First-principles data

| compound | space group | case | method | remark | result |
|---|---|---|---|---|---|
| cubic RuPtAgAl intermetallic | #216 | neutral Ru-on-Pt antisite defect, 32-atom simulation cell | r²SCAN | - | average DOS within approximately ±0.4 eV of the Fermi level 0.881 states/eV per atom |
| VRu3 | - | (111) film, about 9 Å thick, with Ni for the outermost Ru | LDA | - | vacuum work function 4.61 eV |
| tetragonal indium aluminum nitride InAl4N5 | #82 | - | HISS | - | electron band mass 0.32 m0 |
| tetragonal LaRhNP | #129 | (100) slab, t_film = 5.8 Å | r²SCAN | - | average DOS within approximately ±0.2 eV of the Fermi level 0.508 states/eV per atom |
| cubic Hf6PtBi intermetallic | #200 | neutral Bi vacancy, 32-atom simulation cell | MS1 | - | average DOS within approximately ±0.4 eV of the Fermi level 0.933 states/eV per atom |
| rhombohedral indium selenide In3Se | #166 | (10-10) slab, t_film = 3.4 Å | HSE06 | doubtful | vacuum work function 4.34 eV |
| monoclinic zirconium cobalt germanide Zr2CoGe | #11 | (001) slab, t_film = 6.9 Å | PBEsol | - | surface energy γ 1.88 J/m² |
| Pt2Sn5 intermetallic | - | thin (10-11)-oriented layer, thickness ≈ 8 Å | HSE06 | - | average DOS within approximately ±0.2 eV of the Fermi level 0.369 states/eV per atom |
| triclinic AlGa3P2As2 | #2 | - | HSE06 | - | hole effective mass mh* harmonically averaged over directions 0.237 m0; ΔE_mix vs. P21/m Ga2PAs and P21/m Al2PAs -5.388 meV per atom |
| trigonal Cu2Al3 intermetallic | #164 | - | M06-SX | - | average DOS within approximately ±0.4 eV of the Fermi level 0.182 states/eV per atom |
| tetragonal Ba3Mg2 intermetallic | #123 | (110) slab, t_film = 9.1 Å | PBEsol | - | surface energy γ 0.44 J/m² |
| orthorhombic tin copper oxide Sn3CuO4 | #38 | two-dimensional (2D) nanosheet, 2-layer | LDA | doubtful | vacuum work function 4.93 eV |
| SrPb3O4 | Pm-3m | - | r²SCAN | doubtful: the cell and its end members may not have kept one structure | ΔE_mix vs. Fm-3m SrO and Fm-3m PbO -30.52 meV per atom |
| fluorite calcium fluoride | - | Nb substitutional on Ca, doped with 5% niobium | mTASK | doubtful: a missing or small moment may come from starting with too little spin, or none | total spin magnetic moment of the cell 1 μB; largest on-site spin moment 0.810 μB |
| monoclinic magnesium mercury oxide Mg5HgO6 | #12 | - | LDA | - | calculated Eg 1.71 eV |
| hexagonal TiPdIn intermetallic | #189 | (10-10) slab, t_film = 4.4 Å | SevenNet-l3i5 (machine-learned potential) | - | surface energy γ 1.07 J/m² |